| crystal | space group | method | volume per atom [Å3/atom] |
|---|---|---|---|
| ordered AlSb0.25P0.25As0.5 | Pm, monoclinic | PET-OMAD-S (machine-learned potential) | 24 |